First-principles data

[evGW0@r2SCAN] trigonal Ba3Y2MoO9 in No. 164: theoretical E_gap = 3.91 eV
[optB88-vdW] trigonal Zr5Se8Te2 in No. 156: theoretical E_gap = 0.00 eV